First-principles data

Ba3Hf2ZrO9 (space group P-3m1), Ta substituting for Hf, 1 in 6 by HSE06 (remark: doubtful) → total spin magnetic moment of the cell 0.250 Bohr magnetons, largest on-site spin moment 0.099 Bohr magnetons